## orthorhombic ordered Sn0.625Ge0.375O in Imm2
DFT-LDA results
remark: doubtful: the gap is so narrow that the bands may be inverted
hole mass (harmonic mean over directions): 1.198 m_e

## monoclinic Ge2 Se1 Sn2 Te3 in Pm
r2SCAN+rVV10 results
hole mass (harmonic mean over directions): 0.331 m_e

## trigonal Mg2 O3 Zn1 in P-3m1, -0.8% strain applied along the [0001] axis
DFT (r2SCAN) results
hole mass (harmonic mean over directions): 1.115 m_e
energy relative to the unstrained cell: 0.616 meV/atom
uniaxial stress, positive in tension: -2.563 GPa

## demicheleite-(Br) (bismuth thiobromide), ε_biax = +1% in the (010) plane
PBE+D3(BJ) results
hole mass (harmonic mean over directions): 0.966 m_e

## orthorhombic dizinc stannate in Pbam, ε_biax = +0.5% in the (001) plane
LAK results
remark: doubtful
hole mass (harmonic mean over directions): 2.328 m_e

## YGaO3 in P63/mmc
DFT (PBEsol) results
hole mass (harmonic mean over directions): 1.133 m_e
shear modulus (Hill average): 73.69 GPa
Young's modulus (Hill average): 193.8 GPa
energy relative to the Pnma structure: 17.08 meV/atom
Poisson's ratio (Hill average): 0.315

## monoclinic Cd1 Mg1 O4 Zn2 in Pm, +2% [001] uniaxial strain, lateral dimensions fixed
PBE+D3 results
hole mass (harmonic mean over directions): 0.521 m_e

## Cu3In2AlO6 in C2/m, +4.5% biaxial strain in the (010) plane
DFT (PBE) results
remark: doubtful
hole mass (harmonic mean over directions): 1.320 m_e